DFT results

the reaction H2O* + O* → 2 OH* on Ir(111) precovered with 9.7 O per nm², 1.03 nm² cell by harmonic transition-state theory on optB88-vdW//rev-vdW-DF2 (remark: the same calculation in rev-vdW-DF2 missed its lab check on clean surfaces' barriers; the layer rearranges into a higher form than its reference, and a lower one may exist; the search may have missed a lower arrangement of the layer) → log10 k_fwd (s⁻¹ per site, unit coverages) at 200 °C 11.5, log10 k_fwd (s⁻¹ per site, unit coverages) at 300 °C 11.6, log10 k_fwd (s⁻¹ per site, unit coverages) at 400 °C 11.7, log10 of the reverse rate constant in s⁻¹ at 300 °C, per site at unit coverages 11.0
Langmuir–Hinshelwood step N2H4* + F* → NH2NH* + HF* on the (0001) surface of Ru precovered with 11.8 F per nm², 1.02 nm² cell by harmonic transition-state theory on RPBE//rev-vdW-DF2 → log10 k_fwd (s⁻¹ per site, unit coverages) at 200 °C 0.8, log10 k_fwd (s⁻¹ per site, unit coverages) at 300 °C 3.0, log10 k_fwd (s⁻¹ per site, unit coverages) at 400 °C 4.5
the reaction Rh(EtCp)(cod)* → Rh(EtCp)* + cod* on Rh(111) precovered with 1.3 (EtCp) per nm², 1.57 nm² cell, cod: 1,5-cyclooctadiene by harmonic transition-state theory on r²SCAN+rVV10//rev-vdW-DF2 (remark: the same calculation in rev-vdW-DF2 missed its lab check on clean surfaces' barriers; DFT didn't follow the whole path; the slab's lower magnetic state isn't used; may be too fast, as any rise to the separated fragments isn't counted) → lg(k_fwd/s⁻¹) at 200 °C -2.2, lg(k_fwd/s⁻¹) at 300 °C 0.6, lg(k_fwd/s⁻¹) at 400 °C 2.5
Langmuir–Hinshelwood step CH3OH* + O* → CH3O* + OH* on the (110) surface of Mo precovered with 10.7 O per nm², 1.12 nm² cell by harmonic transition-state theory on optB88-vdW//rev-vdW-DF2 (remark: the same calculation in rev-vdW-DF2 missed its lab check on clean surfaces' barriers; the layer has a lower arrangement that the search missed; the layer rearranges into a higher form than its reference, and a lower one may exist) → log10 k_fwd (s⁻¹ per site, unit coverages) at 200 °C 7.0, log10 k_fwd (s⁻¹ per site, unit coverages) at 300 °C 7.9, log10 k_fwd (s⁻¹ per site, unit coverages) at 400 °C 8.6
the reaction CH2CHCH2* → CH2CHCH* + H* on Co/Si-terminated CoSi2(110) by harmonic transition-state theory on RPBE//rev-vdW-DF2 → lg(k_fwd/s⁻¹) at 200 °C 5.6, lg(k_fwd/s⁻¹) at 300 °C 6.8, lg(k_fwd/s⁻¹) at 400 °C 7.7, log10 of the reverse rate constant in s⁻¹ at 300 °C, per site at unit coverages 5.6
reaction Ni(dmap)2* → Ni(CH3N(CH3)CH2C(CH3)O)(dmap)* + H* on Al/Ni-terminated NiAl(110) precovered with 1.8 CH3CH(CH2)CH3 per nm², 1.64 nm² cell, dmap: 1-dimethylamino-2-propoxide by harmonic transition-state theory on rev-vdW-DF2 (remark: this method missed its lab check on clean surfaces' barriers; the barrier may be far too high, as the path may not begin at the reactant's lowest pose; may be too fast, as any rise to the separated fragments isn't counted) → lg(k_fwd/s⁻¹) at 200 °C -1.5, lg(k_fwd/s⁻¹) at 300 °C 1.0, lg(k_fwd/s⁻¹) at 400 °C 2.8
reaction Al(acac)(CH3)2* → Al(acac)(CH3)* + CH3* on Al/Ru-terminated RuAl(110), acac: acetylacetonate by harmonic transition-state theory on rev-vdW-DF2 (remark: this method missed its lab check on barriers) → lg(k_fwd/s⁻¹) at 200 °C 12.2, lg(k_fwd/s⁻¹) at 300 °C 12.3, lg(k_fwd/s⁻¹) at 400 °C 12.3, log10 of the reverse rate constant in s⁻¹ at 300 °C, per site at unit coverages 10.9, log10 of the probability of reaction per surface impingement from the gas at 300 °C 0.0